First-principles data

When the gas-phase ligand exchange Sc(Me-amd)Cp2 + AlH3 → ScHCp2 + AlH2(Me-amd) (Me-amd: N,N'-dimethylacetamidinate) is calculated with collision-limit rate theory on ωB97M-V//ωB97X-D3(BJ) (remark: not checked against measurements; no saddle was found, and the real rate may be far lower; one step's saddle wasn't found in DFT; the pair may be trapped as a complex), the log10 of an upper bound on the reaction probability per collision (100 °C, high-pressure limit) is -0.1, the log10 of an upper bound on the reaction probability per collision (200 °C, high-pressure limit) is -0.1 and the log10 of an upper bound on the reaction probability per collision (300 °C, high-pressure limit) is -0.1.
We ran HSE06 on r2SCAN geometries on a metal with a share of the trapped electrons at interstitial H (charge -1; with two electrons trapped on metals) in amorphous mixed oxide of indium, gallium and zinc in the atomic proportions 3:1:2 (remark: such values missed their lab check; a learned potential made the glass; most sites may ionize in a larger cell; some sites include a lasting rearrangement of the glass; most sites are probably less stable than at charge +1) and found that its size of the quadrupole coupling C_Q of ⁷¹Ga (mean over 7 sites where that is Ga) is 20.3 MHz, its size of the quadrupole coupling C_Q of ⁷¹Ga (lowest of 7 sites where that is Ga) is 11.9 MHz, its size of the quadrupole coupling C_Q of ⁷¹Ga (highest of 7 sites where that is Ga) is 30.0 MHz and its scatter (1σ) of the size of the quadrupole coupling C_Q of ⁷¹Ga (over 7 sites where that is Ga) is 7.0 MHz.
When an O atom (bonded to C and Si; one of 3 alike) of intact adsorbed Si(OEt)4 on amorphous Al2O3 surface with OH at an areal density of 7.2 nm⁻² (θ = 0.45 nm⁻²) is calculated with PBEsol ΔSCF on r2SCAN+rVV10 geometries (remark: its lab check passed, but had no case like this; one small patch, and a learned potential made the glass; the surface is metastable, as it has a lower form), the core-level O 1s binding energy (from the vacuum level of the adsorbate-free surface, calibrated to one measured line) is 538.06 eV and the core-level O 1s binding-energy shift (relative to the substrate's own line) is 2.02 eV.
We ran hybrid DFT (HSE06) on interstitial F complexed with a Si-on-C antisite in 4H-silicon carbide (lowest-energy configuration for each charge state) (remark: its two charges lie on unlike sites or axes; not checked against measurements) and found that its transition level above the valence band top at a hydrostatic volume change of -1.5% (+1/-1) is 1.574 eV, its transition level above the valence band top at a hydrostatic volume change of +1.5% (+1/-1) is 1.542 eV, its transition level above the valence band top at -2% biaxial strain in the (001) plane (+1/-1) is 1.595 eV, its transition level above the valence band top at +2% biaxial strain in the (001) plane (+1/-1) is 1.348 eV, its transition level above the valence band top at -1% strain under uniaxial stress along [100] in the most favourable orientation (+1/-1) is 1.511 eV and its transition level above the valence band top at +1% strain under uniaxial stress along [100] in the most favourable orientation (+1/-1) is 1.504 eV.